Calculated properties

When MnAg₃ (space group Pmm2) is calculated with r²SCAN (remark: doubtful), the mean Fermi velocity is 6.434 10⁵ m/s. When MnCoAlSi (space group F4̄3m) (+0.75% [111] uniaxial strain) is calculated with r²SCAN, the mean Fermi velocity is 3.481 10⁵ m/s. We ran LDA on L12 ScIn₃ (remark: doubtful) and found that its mean Fermi velocity is 5.913 10⁵ m/s. We ran r²SCAN on Li2Pt (space group P6/mmm) and found that its mean Fermi velocity is 8.779 10⁵ m/s, its shear modulus (Hill average) is 30.52 GPa, its Young's modulus (Hill average) is 79.85 GPa, its elastic constant C11 is 99.53 GPa, its elastic constant C12 is 35.67 GPa and its elastic constant C13 is 38.71 GPa. We ran PBEsol on TiOs (space group Pm3̄m) (in the unit cell of HfOs) (remark: doubtful) and found that its mean Fermi velocity is 5.105 10⁵ m/s. When ScNbH₂ (space group Pmmm) (under uniaxial strain of +2.4% in the [100] direction, other dimensions fixed) is calculated with RPBE (remark: doubtful), the mean Fermi velocity is 3.048 10⁵ m/s. We ran PBEsol+SOC on hcp lanthanum (space group P6₃/mmc) (biaxially strained by +0.8% in the (0001) plane) (remark: doubtful) and found that its mean Fermi velocity is 3.263 10⁵ m/s. We ran r²SCAN on L12 PtNi₃ (space group Pm3̄m) (at a pressure of 8 GPa) (remark: doubtful) and found that its mean Fermi velocity is 2.679 10⁵ m/s. When ordered AlAs₀.₅Sb₀.₅ (space group P4/mmm) (at a pressure of 1 GPa) is calculated with r²SCAN (remark: doubtful), the mean Fermi velocity is 6.125 10⁵ m/s. When LiAg₂Bi (space group Fm3̄m) is calculated with PBE, the mean Fermi velocity is 7.795 10⁵ m/s. When elemental mercury (space group P6/mmm) is calculated with LDA, the mean Fermi velocity is 10.15 10⁵ m/s. When NiTi2 (space group Fm-3m) is calculated with AM05 (remark: doubtful), the mean Fermi velocity is 2.065 10⁵ m/s. We ran revPBE on rock-salt AgF (space group Fm-3m) and found that its mean Fermi velocity is 2.068 10⁵ m/s. We ran r2SCAN+D4 on Au3Cu (space group Pm-3m) (+2% uniaxial strain along [001], other dimensions held) and found that its mean Fermi velocity is 9.045 10⁵ m/s, its energy relative to the unstrained cell is 3.548 meV/atom and its uniaxial stress, positive in tension is 3.625 GPa. When elemental silver (space group Im3̄m) is calculated with PW91, the mean Fermi velocity is 13.72 10⁵ m/s. We ran PBE on SrCuOS (space group Pmmm) and found that its mean Fermi velocity is 5.112 10⁵ m/s. We ran PBE on CdAu₂Sn (space group F4̄3m) (in the unit cell of CdZn₂Sn) and found that its mean Fermi velocity is 11.48 10⁵ m/s. When SrGaSi2 (space group P4/mmm) (at 0.5 GPa) is calculated with revPBE (remark: doubtful), the mean Fermi velocity is 6.109 10⁵ m/s. We ran PBE on Bi (space group Im-3m) (remark: doubtful) and found that its mean Fermi velocity is 13.72 10⁵ m/s. We ran PBE on L10 NiCu and found that its mean Fermi velocity is 2.984 10⁵ m/s. We ran PBE on α-Zr (space group P63/mmc) (-3% biaxial strain in the (10-10) plane) (remark: doubtful) and found that its mean Fermi velocity is 2.877 10⁵ m/s. When zirconium diselenide (space group Fm3̄m) is calculated with PW91, the mean Fermi velocity is 3.333 10⁵ m/s. We ran r²SCAN on TiWN₂ (space group P6̄m2) (+2% equibiaxial strain in (0001), other strain components zero) and found that its mean Fermi velocity is 2.584 10⁵ m/s. When L12 Pt₃Ag is calculated with RPBE (remark: doubtful), the mean Fermi velocity is 4.011 10⁵ m/s. When cadmium antimonide (space group P4/mmm) is calculated with LDA (remark: doubtful), the mean Fermi velocity is 10.17 10⁵ m/s. We ran PBEsol on omega-phase niobium metal and found that its mean Fermi velocity is 4.620 10⁵ m/s. We ran vdW-DF-cx on CsCl-type lead(II) selenide and found that its mean Fermi velocity is 4.629 10⁵ m/s and its energy relative to the rocksalt structure is 195.6 meV/atom. When zirconium mononitride (space group Fm3̄m) (in the unit cell of NbN) is calculated with WC (remark: doubtful), the mean Fermi velocity is 11.41 10⁵ m/s. When CsCl-type AlCo is calculated with r²SCAN (remark: doubtful), the mean Fermi velocity is 2.980 10⁵ m/s. When NaZn₂ (space group P6/mmm) is calculated with PBEsol (remark: doubtful), the mean Fermi velocity is 8.880 10⁵ m/s. We ran PBEsol on AlMo (space group Cmmm) (in the unit cell of TiMo) and found that its mean Fermi velocity is 5.117 10⁵ m/s. We ran revPBE on fcc copper (biaxially strained by -1% in the (001) plane) and found that its mean Fermi velocity is 11.02 10⁵ m/s.